crystal & symmetry & theory & smallest vertical gap relative to the band gap Eg, both from DD-r2SCANH [eV] \\
\hline
cubic Mg3N2 & Ia-3 & DD-r²SCANH & 0.00 \\
Ag2InBS4 & I-4 & DD-r²SCANH with spin-orbit coupling & 0.25 \\
monoclinic CaTiGeO5 & C2/c & DD-r²SCANH with spin-orbit coupling & 0.04 \\
tetragonal SrS2 & I4/mcm & DD-r²SCANH with spin-orbit coupling & 0.71 \\
spinel ZnSc2O4 & - & DD-r²SCANH with spin-orbit coupling & 0.00 \\
zircon-type ZrSiO4 & - & DD-r²SCANH with spin-orbit coupling & 0.30 \\